DFT results

When a neutral Se-on-S antisite in a sheet of WSSe (36-atom cell) is calculated with PBE (remark: doubtful), the ionization energy is 5.68 eV.
When the CsI3(001) surface (space group No. 62) (10.5 Å thin film) is calculated with MS2, the ionization energy is 6.30 eV.
When the chalcopyrite CuGaSe2(110) surface (7.9 Å thin film) is calculated with PBE+D3(BJ), the ionization energy is 5.11 eV.
When the (100) surface of Ga3Al2As3Sb2 (space group I-4m2) (8.4 Å film) is calculated with PBE, the ionization energy is 4.78 eV.